Simulation summary

LaTiVO6 in Pna21, No. 33 by r²SCAN → formation enthalpy -3.2 eV/atom
ZnInAlO4 in R3m, No. 160 by r²SCAN → calculated E_gap 2.4 eV